Calculated properties

We ran optB86b-vdW+U on GdScO$_2$ in No. 166 (external pressure of 12 GPa) and found that its magnetic moment is 1.75 μB/atom.